DFT results

Task: estimate the PBE0-D3(BJ)//ωB97X-D3(BJ) (ωB97X-V for some structures) result for the gas-phase oxidative addition Ru(PhEt) + HF → RuH(PhEt)F (PhEt: ethylbenzene) (remark: the same calculation in ωB97M-V missed its lab check on transition metals' reaction enthalpies).
Answer: ΔH_rxn at 298 K -160.2 kJ mol⁻¹

Q: What does ωB97X-D3(BJ) give for the reactant complex of the gas-phase ligand exchange Ir(cod)Cp + AlH3 → IrH(cod) + AlH2Cp (singlet; cod: 1,5-cyclooctadiene)?
A: The ΔS with respect to the free reactants at 298 K and 1 bar is -167.8 J/(mol K), the bond length d_Ir–Al of the additional bond between the two reacting species is 2.74 Å, the MBO(Ir–Al) for the additional bond between reactants 1 and 2 is 0.37 and the sum of Hirshfeld charges on the atoms of the first reactant is 0.39 e.

Q: What does LAK on r²SCAN geometries give for an O atom (bonded to 3 Ga; 3.06 Å from the defect) at an O vacancy (charge +2; the missing O was bonded to 1 Ga and 3 Zn; nearest metals Ga at 2.0 Å, Zn at 2.1 Å, Zn at 2.7 Å, Zn at 2.8 Å and Ga at 3.4 Å) in a-InGaZnO (In:Ga:Zn = 1:3:6) (remark: such values missed their lab check; a learned potential made the glass)?
A: The NQCC C_Q for ¹⁷O is 3.79 MHz.

Q: What does ωB97M-V/SMD//B3LYP-D4 with no outer waters give for the [Sr(NH2OH)(OH)(H2O)6]⁺ cation in water (dodecahedral, singlet, ligand bound by 1 amine N, protonated at O on N; ligand, in any protonation state: hydroxylamine)?
A: The Wiberg bond order of the Sr–N(amine) bond is 0.06, the WBI of the Sr–O(hydroxide) bond is 0.07, the minimum strontium–water Wiberg bond index is 0.04 and the max. WBI(Sr–OH2) is 0.05.